- amorphous InGaZnO4 quenched at 270 K/ps, O atom (bonded to 4 Zn; 2.85 Å from the defect) at an O vacancy (charge 0; the missing O was bonded to 2 In and 2 Zn; nearest metals Zn at 1.7 Å, In at 1.9 Å, In at 2.1 Å, Zn at 2.6 Å and Zn at 3.2 Å): LAK on r2SCAN geometries (remark: such values missed their lab check; a learned potential made the glass) oxygen-17 quadrupolar coupling C_Q 2.92 MHz